Computed values

* LaAu2GaSi (lanthanum gold gallium silicide) (P4/nmm), (100) slab, 8.7 Å thin film: BLYP D(E) averaged from about 0.2 eV below to about 0.2 eV above EF 0.589 states/eV per atom